DFT results

In2Hf6N (space group P-3m1), neutral N vacancy / r2SCAN / change of the net moment by a vacancy: -5.98 μB